Task: estimate the HSE06 result for Zn2Ge2PAs3 (C2).
Answer: unit-cell parameter a 12.42 Å, unit cell dimension b 5.654 Å, c-axis length 5.631 Å, theoretical density 5.000 g cm⁻³, mean distance to the closest neighbouring atom 2.390 Å and angle between the a and c axes of the conventional cell 116.7 °